DFT results

MACE-MPA-0 (machine-learned potential) gives Zn2Co3Nb2 (space group R-3m, #166) a volume of 14.3 Å³ per atom.
revPBE0 predicts that a neutral Ge vacancy (site 2 of 3) in ordered Si0.5Ge0.5 (space group P-6m2, #187) (36-atom simulation cell) (remark: doubtful: the moment doesn't fit the electron count, so bands are partly filled on this k-mesh) has a theoretical gap between filled and empty levels of 0.000 eV, a net spin moment of the cell of 2.5 μB and a largest spin moment on one atom of 0.228 μB.
rev-vdW-DF2 predicts that a slab model of the (001) surface of In2PdZr (≈10-Å-thick layer with the outermost In substituted by Tl, indices in the ordered crystal's lattice basis) has a density of states within about 0.2 eV of the Fermi level of 0.580 states/eV per atom.
vdW-DF-C09 predicts that a neutral vanadium vacancy in MoVNb2 (space group F-43m, #216) (32 atoms per supercell, pure elements as reference) (remark: doubtful: it includes the strain energy of another functional's geometry) has a formation energy of 3.32 eV.
HSE06 gives a Br-on-S substitution (site 1 of 2) in SnPbSSe (space group Cm, #8) (on 1 of 9 sublattice sites) a theoretical widest gap near the Fermi level of 0.486 eV and a theoretical gap between filled and empty levels of 0.000 eV.
r2SCAN+rVV10 predicts that the (100) surface of Ni5Ga2Sb (space group I4/mmm) (9.3 Å film) (remark: doubtful: the average over energy may be far from the value at the Fermi level itself, and can even change the other way) has a density of states within about 0.2 eV of the Fermi level of 0.586 states/eV per atom.
r2SCAN predicts that a neutral N vacancy (site 2 of 4) in Ti5ZrN6 (space group P4/mmm, #123) (48 atoms per supercell, pure elements as reference) has a formation energy of 3.26 eV.
PBEsol gives the (110) face of AlAu3Mn2 (space group P4mm, #99) (9.5 Å thin film) a work function of 4.75 eV.
BEEF-vdW gives an Ir-on-Co substitution (next to 5 Co, 2 Nb and 6 Ti) in Co6NbTi5 (space group C2/m, #12) (on 1 of 12 sublattice sites) a density of states within about 0.4 eV of the Fermi level of 0.917 states/eV per atom.
r2SCAN gives a neutral Cu self-interstitial in In2CuAu8 (space group Immm, #71) (33 atoms per supercell, pure elements as reference) a formation energy of 0.26 eV.
HSE06 predicts that Hg2InSe (space group C2/m) (remark: doubtful: it includes the strain energy of another functional's geometry) has a formation energy of -0.24 eV per atom.
HSE06 predicts that a Mo-on-Sc substitution in rock-salt ScSe (on 1 of 16 sublattice sites) (remark: doubtful) has a substitution energy of 3.31 eV.